monoclinic CaBiS2Cl in C2/m / DFT-PBEsol / bulk modulus B_0 33 GPa